Simulation summary

1. α-cristobalite SiO2(101) with 4.9 single silanols per nm², band of the Mg-O stretch of OH2 bonded to Mg (one mode per cell) at the reacting site before the step Mg-O-H* + Hf(NMe2)4 → Mg-O-Hf(NMe2)3* + HNMe2 (earlier: MgCp2 binds at O-H and loses Cp as CpH, then H2O replaces the grafted group's Cp with OH, releasing CpH), 1.6 nm² cell: r2SCAN+rVV10 (remark: other bonds also changed, which the equation doesn't show; less sure, as it couples to atoms that were held) weight of the assigned motion in the band 64 %
2. clean (111) surface of iridium, band of the wag of CH2 bonded to two C (2 modes per cell) at the reacting site after the step Ru(EtCp)2 → C14H17Ru* + H* (Ru(EtCp)2 dissociates at a C-H bond of an ethyl's CH3), 1.0 nm² cell: r2SCAN+rVV10 (remark: the product may have lower forms) weight of the assigned motion in the band 58 %